Q: What does r²SCAN molecular dynamics give for one impact of a neutral 25 eV Xe atom on fluorinated (-111) facet of m-HfO2 carrying 18.3 F per nm² (incident along the surface normal, aim point 0.1 Å from the topmost Hf, trajectory 0.54 Å from F (1.8 Å above the top) and 0.10 Å from a top Hf, T = 0 K, depth measured down from the topmost host atom (negative above)) (remark: the total energy wasn't well conserved; one trajectory, not a mean)?
A: The kinetic energy of the slab (at 1.3 fs) is 0.00 eV, the kinetic energy of the slab (at 11.6 fs) is 0.00 eV, the kinetic energy of the slab (at 22.3 fs) is 0.04 eV, the kinetic energy of the slab (at 33.2 fs) is 1.20 eV, the kinetic energy of the slab (at 47.1 fs) is 8.26 eV and the kinetic energy of the slab (at 63.7 fs) is 8.57 eV.